Simulation summary

Ti2PtS2Se4 (P3m1, no. 156)
functional: GAM
remark: doubtful: it includes the strain energy of another functional's geometry
formation energy per atom: -0.5 eV atom⁻¹

Cd5SSeTe3 (R3m), -0.8% uniaxial strain along [0001]
functional: Stillinger-Weber (force field)
energy relative to the unstrained structure: 0.445 meV per atom
uniaxial stress σ (positive in tension): -0.578 GPa

La2Al2Te (R-3m, no. 166)
functional: PET-MAD-S 1.6 (machine-learned potential)
elastic constant C44: 38.87 GPa
Hill-averaged Poisson ratio: 0.253
vL (polycrystal): 4.385 km s⁻¹
aggregate shear-wave velocity VS: 2.522 km s⁻¹
elastic Debye temperature θD: 270.8 K

TaNb2W2Mo (Cmmm, no. 65)
functional: MACE-MPA-0 (machine-learned potential)
bulk modulus K: 277 GPa